Compound  Symmetry  Case  Theory  Remark  Result  experiment
ReGaSi(110) surface  P4/nmm, #129  11.2 Å film  WC  doubtful: it includes the strain energy of another functional's geometry  surface energy 2.17 J m⁻²  -
Ga3N2P(010) surface  Cmc2_1, #36  8.8 Å film  r²SCAN  -  surface energy 1.21 J m⁻²  -
ScIn2Al3N6  Cm  Cd substituting for Al (site 2 of 3), 1 in 9  GGA-PBEsol  -  net spin magnetization integrated over the cell 0.961 μB; maximum local spin moment 0.169 μB  -
Y3GaSe2(010) surface  Immm, #71  8.6 Å film  HSEsol  -  theoretical electronic band gap 0.00 eV  -
WRh3  P6_3/mmc, #194  vanadium-on-W substitution, 1 in 6  GGA-PBEsol  -  ΔE_sub -0.49 eV  -
InGaZnO4 (indium gallium zinc oxide)  R3m, #160  Re-on-Zn substitution, 1 in 4  GGA-PBEsol  -  ΔE_sub 4.83 eV  -
Sr2Ni3(110) surface  Cmce, #64  6.7 Å film  HSE  -  work function 2.68 eV  -
Ni3PdAu3In2  Cm  -  GGA-PBEsol  -  bulk elastic modulus 166 GPa  -
SnTiO3(010) surface  P2_1/m, #11  3.7 Å film  r2SCAN+rVV10  -  conduction band minimum below the vacuum level 3.21 eV  -
ilmenite-type lithium metaniobate  R-3, #148  -  DSH  -  theoretical largest energy gap near the Fermi level 6.759 eV; theoretical energy separation between the highest filled and lowest empty states 6.759 eV  LiNbO3 (R3c): optical gap = 3.78 eV (single crystal, indirect, non-reduced crystal, optical absorption)
orthorhombic magnesium germanium nitride  -  As-on-N substitution (site 2 of 2), 1 in 16  HSE  -  ΔE_sub 2.69 eV  -
CsIBr2  R-3m  (11-20) surface, 6.4 Å film  WC  doubtful: it includes the strain energy of another functional's geometry  surface energy 0.04 J m⁻²  -
Nb4ZnSi  P4/mcc, #124  neutral antisite Zn on the Si sublattice, 24-atom cell, from the pure elements  r²SCAN  -  defect formation enthalpy ΔHf 1.87 eV  -
Ba2CdPoO6  Fm-3m, #225  I-on-Po substitution, 1 in 4  HSE  doubtful: it includes the strain energy of another functional's geometry  ΔE_sub 0.47 eV  -
Mg2Si2PAs3  C2, #5  S-on-P substitution, 1 in 4  LDA  doubtful: it includes the strain energy of another functional's geometry  ΔE_sub 0.07 eV  -
La2RhAl4Ge2  I4/mmm  -  PET-OMAD-S (machine-learned potential)  -  E_f -0.79 eV/atom  -
HfZr2  P-62m, #189  Ta-on-Zr substitution (next to 6 Hf and 6 Zr), 1 in 24  r²SCAN  -  density of electronic states g(E) within roughly 0.4 eV on either side of the Fermi level 1.005 states/eV per atom  -
Zr2NbSi2  P4/mbm, #127  -  PET-OMAD-S (machine-learned potential)  -  bulk elastic modulus 140 GPa  -
stannite copper cadmium germanium sulfide(100) surface  -  8.2 Å film  r²SCAN  -  conduction band minimum below the vacuum level 5.10 eV  -
BeAg2SnS4(100) surface  I-4, #82  5.6 Å film  r2SCAN+D3(BJ)  doubtful: it includes the strain energy of another functional's geometry  surface energy 0.79 J m⁻²  -
Pt2PdTe6(11-20) surface  P-31m, #162  10.5 Å film  HSE  doubtful: it includes the strain energy of another functional's geometry  surface energy 0.49 J m⁻²  -
CaZn2Al2  I4/mmm, #139  -  HSE  -  average volume per atom 19.5 Å³/atom  -
BaCaNi4Ge2  P-6m2, #187  Cu-on-Ni substitution (6-fold site), 1 in 16  r2SCAN+rVV10  -  density of electronic states g(E) within roughly 0.4 eV on either side of the Fermi level 0.584 states/eV per atom  -
TaPd9Sb2  P4/mmm, #123  neutral antisite Ta on the Pd sublattice (site 4 of 4), 24-atom cell  r2SCAN+SOC  -  density of electronic states g(E) within roughly 0.4 eV on either side of the Fermi level 0.504 states/eV per atom  -
Sr4SnP(101) surface  P4/mmm, #123  17.4 Å film  WC  -  density of electronic states g(E) within roughly 0.2 eV on either side of the Fermi level 0.516 states/eV per atom  -
ZrPtSe2Te2  P3m1, #156  Sb-on-Se substitution (next to 3 Zr), 1 in 8  HSE06+D3(BJ)  -  density of electronic states g(E) within roughly 0.4 eV on either side of the Fermi level 0.171 states/eV per atom  -
Y2Pt6Al  C2/m, #12  -  optB88-vdW  -  density of electronic states g(E) within roughly 0.2 eV on either side of the Fermi level 0.442 states/eV per atom  -
PdCu3(100) surface  I4/mmm, #139  5.5 Å film  HSE  doubtful: the k-mesh, or the interpolation on it, may be too coarse  work function 4.33 eV  -
Sn5Ge3O8  Pmm2  sheet, 2 layers  rev-vdW-DF2  doubtful  ionisation energy 4.67 eV  -
HfZr2C3(001) surface  I4/mmm, #139  13.9 Å film  LDA  -  work function 4.31 eV  -
HgGaTeI  P3m1, #156  two-dimensional crystal, 1 layer  HSEsol  doubtful  ionisation energy 6.04 eV  -
Ca2Pt4CuGe3  P-4m2, #115  -  r2SCAN-L  -  density of electronic states g(E) within roughly 0.4 eV on either side of the Fermi level 0.487 states/eV per atom  -